First-principles data

We ran HISS on an O vacancy near the interface of amorphous Al2O3 on amorphous SiO2 (0.5 Å into the amorphous SiO2 from interface 1, at a site bonded to 1 Al + 1 Si) (remark: one site in one model; a metastable level in HSE06; a lower state of another sort isn't counted; the same calculation in HSE06 missed its lab check) and found that its transition level above valence band of amorphous Al2O3 (+2/+1) is 3.39 eV.